Within r²SCAN, wurtzite ZnO alloyed with Na and In at 16.7% and 16.7% of the cation sites, respectively (cell and ions relaxed to zero stress, single Zn32Na8In8O48 SQS cell) (remark: not checked against measurements; the gap is narrow, which makes responses unsure) is found to have a k_t² of 16.1 %. wz-ZnO with Sc and compensating vacancies on 12.5% and 6.25% of the cation lattice sites, respectively (cell and ions relaxed to zero stress, single Zn39Sc6O48 SQS cell) was studied in r²SCAN (remark: not checked against measurements), where its k_t² equals 14.4 %. wurtzite Zn0.67Mg0.33O with S on 8.33% of the anion sites (stress-free, one quasi-random Zn32Mg16O44S4 cell) was studied in LDA (remark: not checked against measurements), where its k_t² equals 10.9 %. wurtzite AlN alloyed with Sr and Ge at 25% and 25% of the cation sites, respectively (cell and ions relaxed to zero stress, single Al24Sr12Ge12N48 SQS cell) was studied in GGA-PBEsol (remark: the same calculation in r2SCAN+rVV10 missed its lab check), where its k_t² equals 2.5 %.